* amorphous SiO2 with 4.1 OH groups/nm², surface O atom (bonded to Si, and to Hf of the adsorbate; 0.4 Å below the adsorbate-free surface's top heavy atom) beside the adsorbed product of the step O-H* + Hf(NEtMe)4 → O-Hf(NEtMe)3* + HNEtMe, θ = 0.69 nm⁻²: r²SCAN+rVV10 (remark: one small patch, and a learned potential made the glass; the surface is metastable, as it has a lower form; the product may have lower forms) bond length O-Si 1.59 Å, bond length O-Hf (to the adsorbate) 1.97 Å